Simulation summary

Cd2HgS3 (No. 36), sulfur self-interstitial (S_i) by r2SCAN+rVV10 with HSE06 band edges → ε(2+/+) − Ev 0.40 eV, Ec − ε(2+/+) 1.21 eV, ε(+/0) − Ev 0.57 eV, Ec − ε(+/0) 1.05 eV
BiLaO4 (No. 15), (1 1 -1) slab, top layer O, then Bi, from the bulk band edges by r²SCAN → IP 7.31 eV
chalcopyrite Ga0.5Al0.5As (No. 122), substitutional silicon on the aluminum site (Si_Al), in the growth that favours it most by r2SCAN with HSE06 band edges → ΔHf (EF = E_VBM + Eg/2) 0.47 eV
rock-salt HfC (Fm-3m), (110) surface, ending in half a plane of HfC over HfC by r²SCAN → average surface stress (fxx + fyy)/2 (positive in tension) 1.0 N/m